Calculations on TiV3C2N2 (space group No. 187) with PET-OMat-S (machine-learned potential) yield an E_f of -0.78 eV per atom. Calculations on Ge4SSeTe2 (space group No. 42) with revTPSS (remark: doubtful: it includes the strain energy of another functional's geometry) yield an E_f of -0.13 eV per atom. With rSCAN, we obtain for SnTiF6 (space group No. 225) an E_f of -3.16 eV per atom. With rev-vdW-DF2, we obtain for Cr2Te2ClI (space group No. 25) an E_f of -0.48 eV per atom. With LDA, we obtain for Mn5Fe (space group No. 65) (remark: doubtful: it includes the strain energy of another functional's geometry) an E_f of 1.03 eV per atom. Calculations on TaCoSi (space group F-43m) with r²SCAN yield an E_f of -0.62 eV per atom. With HSE06, we obtain for Hf4NbCrN6 (space group No. 38) an E_f of -1.44 eV per atom. Calculations on Hf4NbWSe6Te6 (space group No. 1) with rVV10 yield an E_f of -0.74 eV per atom.